DFT results

r2SCAN+rVV10 + SOC gives Te on S's site in free-standing monolayer 1T-HfS2 (remark: depends on the cell's size; one charge is never the lowest in HSE06 (negative U); such values missed their lab check) a (+1/0) thermodynamic transition level above the valence band edge of -0.04 eV, a (+1/0) thermodynamic transition level below the conduction band edge of 1.60 eV and a charge-state transition energy E(+1/0) on the absolute vacuum scale of -6.68 eV.

r2SCAN+rVV10 with HSE06 band edges + a hydrogenic model with r2SCAN's band mass predicts that Mg(In) in indium antimonide-I (remark: an unsure finite-size correction; spin-orbit coupling matters here, and is left out; this method missed its lab check) has a (0/−1) thermodynamic transition level above the valence band edge of 0.02 eV and a (0/−1) thermodynamic transition level below the conduction band edge of 0.34 eV. Measurements on InSb (F-43m) find a defect level above the valence band of 0.0099 eV (for Mg, acceptor).

HSE predicts that Sc on Mo's site in free-standing monolayer 2H-MoTe2 (remark: such values missed their lab check) has a (+1/0) thermodynamic transition level above the valence band edge of -0.14 eV, a (+1/0) thermodynamic transition level below the conduction band edge of 1.70 eV, a charge-state transition energy E(+1/0) on the absolute vacuum scale of -5.35 eV, a (0/−1) thermodynamic transition level above the valence band edge of 0.76 eV, a (0/−1) thermodynamic transition level below the conduction band edge of 0.81 eV and a charge-state transition energy E(0/-1) on the absolute vacuum scale of -4.46 eV.

rev-vdW-DF2 gives Au on N's site in free-standing monolayer h-BN (remark: the electrons may not be bound; such values missed their lab check) a (0/−1) thermodynamic transition level above the valence band edge of 4.32 eV and a charge-state transition energy E(0/-1) on the absolute vacuum scale of -1.65 eV.

DD-r2SCAN predicts that Te(O) in monoclinic gallium(III) oxide (3-coordinate O site, mean O–Ga bond length 1.91 Å, spin-only moments 0 μB (charge +2) and 1 μB (charge +1)) (remark: one charge is never the lowest (negative U)) has a (+2/+1) thermodynamic transition level above the valence band edge of 2.91 eV and a (+2/+1) thermodynamic transition level below the conduction band edge of 2.63 eV.

r²SCAN predicts that interstitial Ru in a-SiCN:H with 39 at.% H (ensemble mean over amorphous models, lowest-energy site in each) (remark: not checked against measurements; the glass is a bond-switching model; charge or spin leaves the guest in some cells; an electronic state is unsure; inside a band) has a (+3/+2) thermodynamic transition level above the valence band edge of -1.16 eV.

dielectric-dependent range-separated hybrid r2SCAN predicts that As on Se's site in free-standing monolayer 2H-MoSe2 (remark: depends on the cell's size; such values missed their lab check) has a (+1/0) thermodynamic transition level above the valence band edge of 0.10 eV, a (+1/0) thermodynamic transition level below the conduction band edge of 2.33 eV and a charge-state transition energy E(+1/0) on the absolute vacuum scale of -5.88 eV.

HSE gives V replacing W in isolated single-layer 2H-WS2 (remark: depends on the cell's size; such values missed their lab check) a (+1/0) thermodynamic transition level above the valence band edge of -0.15 eV, a (+1/0) thermodynamic transition level below the conduction band edge of 2.51 eV and a charge-state transition energy E(+1/0) on the absolute vacuum scale of -6.27 eV.

r2SCAN+rVV10 predicts that Rh on W's site in free-standing monolayer 2H-WSe2 (remark: such values missed their lab check) has a (+2/+1) thermodynamic transition level above the valence band edge of -0.45 eV, a (+2/+1) thermodynamic transition level below the conduction band edge of 2.15 eV, a charge-state transition energy E(+2/+1) on the absolute vacuum scale of -5.79 eV, a (+1/0) thermodynamic transition level above the valence band edge of 0.42 eV, a (+1/0) thermodynamic transition level below the conduction band edge of 1.28 eV and a charge-state transition energy E(+1/0) on the absolute vacuum scale of -4.92 eV.

rev-vdW-DF2 predicts that O_Se in free-standing puckered monolayer GeSe (remark: one charge is never the lowest in HSE06 (negative U); such values missed their lab check) has a (0/−1) thermodynamic transition level above the valence band edge of 1.56 eV, a (0/−1) thermodynamic transition level below the conduction band edge of -0.37 eV and a charge-state transition energy E(0/-1) on the absolute vacuum scale of -3.16 eV.

DD-RSH-CAM predicts that interstitial Pd in MgO [Fm-3m] (remark: a lower state may be missing; less sure for a partly filled d or f shell; a charge may not be stable; the host's gap may be too wide; this method missed its lab check) has a (0/−1) thermodynamic transition level above the valence band edge of 8.45 eV and a (0/−1) thermodynamic transition level below the conduction band edge of 0.08 eV.

r²SCAN gives V(P) in cubic indium phosphide [F-43m] (lowest-energy configuration for each charge state) (remark: one charge would lose its carrier to a band) a (+3/+1) thermodynamic transition level above the valence band edge of -0.05 eV, a linear pressure coefficient of ε(+3/+1) − E_VBM of -116 meV/GPa and a pressure coefficient of EC − ε(+3/+1) of 202 meV/GPa.

DD-RSH-CAM + a hydrogenic model with r2SCAN's band mass predicts that interstitial N in alpha-GeTe [R3m] (remark: a lower state may be missing; spin-orbit coupling matters here, and is left out; this method missed its lab check) has a (0/−1) thermodynamic transition level above the valence band edge of 0.00 eV and a (0/−1) thermodynamic transition level below the conduction band edge of 0.55 eV.

DD-RSH-CAM gives Mo(Ti) in tausonite (STO) (remark: less sure for a partly filled d or f shell) a (+2/+1) thermodynamic transition level above the valence band edge of 2.78 eV and a (+2/+1) thermodynamic transition level below the conduction band edge of 1.49 eV.

PBEsol on r2SCAN geometries predicts that an extra Cu atom in FSG dielectric (SiOF) (7% F) (ensemble mean over amorphous models, lowest-energy site in each) (remark: not checked against measurements; the glass is a bond-switching model; inside a band) has a (+2/+1) thermodynamic transition level above the valence band edge of -0.25 eV.

r2SCAN with HSE06 band edges gives Co(Ga) in zinc blende gallium phosphide (remark: less sure for a partly filled d or f shell; this method missed its lab check) a (0/−1) thermodynamic transition level above the valence band edge of 0.30 eV, a (0/−1) thermodynamic transition level below the conduction band edge of 1.96 eV, a (−1/−2) thermodynamic transition level above the valence band edge of 1.93 eV and a (−1/−2) thermodynamic transition level below the conduction band edge of 0.33 eV. Measurements on GaP (F-43m) find a defect level above the valence band of 0.41 eV (for Co, acceptor, Ga site), a defect level below the conduction band of 0.33 eV (for Co, acceptor, one of two levels), a defect level above the valence band of 2.02 eV (for Co, double acceptor (2-/-), substitutional on cation site) and a defect level below the conduction band of 0.33 eV (for Co, second acceptor, substitutional).